{"compound": "RuCp2 adsorbed on bare WC(0001), ending in W", "system": "coverage 1.14 per nm², intact", "method": "r2SCAN+rVV10", "remark": "partly dissociated, with a bond stretched by over 18%", "shortest adsorbate–surface Ru–W distance [Å]": 2.54, "shortest adsorbate–surface C–W distance [Å]": 2.16, "largest change in ruthenium-carbon bond length on adsorption [Å]": 2.350, "largest adsorption-induced change in C-C bond length [Å]": 0.146, "largest change in carbon-hydrogen bond length on adsorption [Å]": 0.022}